Computed values

auricupride (Cu3Au), substitutional Pb impurity at the Au site, 1 in 8; PBEsol (remark: doubtful); energy of substitution 1.29 eV
monoclinic WZnO4 (P2_1/c, No. 14), (010) face, 9.3 Å film; WC (remark: doubtful: it includes the strain energy of another functional's geometry); specific surface energy 0.40 J m⁻²
monoclinic CrMo4V8 (C2/m, No. 12), (110) face, 7.6 Å film; r2SCAN; specific surface energy 3.16 J m⁻²
tetragonal AuVTi2 (P4_2/mmc, No. 131), substitutional Mn impurity at the Ti site, 1 in 16; r2SCAN+rVV10 (remark: doubtful: the cells may be in different spin or electronic states, so their differences needn't come from the stated change); electronic DOS in a window of about ±0.4 eV centered on the Fermi energy 0.844 states/eV per atom; total magnetic moment per cell 6.977 μ_B